Simulation summary

| Compound | Method | Remark | DC dielectric constant |
|---|---|---|---|
| amorphous Al77Si12B11 oxynitride with 33% N | r2SCAN | a learned potential made the glass | 8.485 |
| amorphous Ti0.91Ge0.09O2 | r2SCAN | a learned potential made the glass | 27.923 |